{"compound": "beryllium interstitial in amorphous Ni55W45", "system": "largest-void insertion with ionic relaxation, mean of the per-site values", "method": "r²SCAN", "remark": "a learned potential made the glass", "magnetic moment on Be at its relaxed site [μB]": 0, "distance from Be to its nearest neighbor at rest [Å]": 2.06}